First-principles data

Ca3CdO2S2 [Pmm2] by PBEsol => volume per atom 18.2 Å³/atom
CoPt2W [Cmcm, No. 63] by optPBE-vdW => volume per atom 14.5 Å³/atom
CuHfTe2Ti5 [Amm2, No. 38] by PET-OMAD-S (machine-learned potential) => volume per atom 17.7 Å³/atom
SSc6Se5 [C2/m, No. 12] by SevenNet-l3i5 (machine-learned potential) => volume per atom 20.2 Å³/atom